a SnS-type PbSnSeTe monolayer with Sn and Se on top and Pb and Te on the bottom (uniform polarization reversal, lattice kept fixed, s = all-atom arc length along the path) was studied in r2SCAN+rVV10 (remark: not checked against measurements), where its polar displacement of the metals along the armchair axis at s = 0.9 Å equals -0.23 Å, its polar displacement of the metals along the armchair axis at s = 1.01 Å equals -0.27 Å and its polar displacement of the metals along the armchair axis at s = 1.13 Å equals -0.32 Å.

The niobium-hydrogen pair (Nb_Hf–H_i) in monoclinic hafnia [P2_1/c] (charge -1, C1 symmetry, local vibrational mode: the 2nd highest of 3) was studied in RPBE at r2SCAN's lattice, where its harmonic wavenumber equals 1231 cm-1.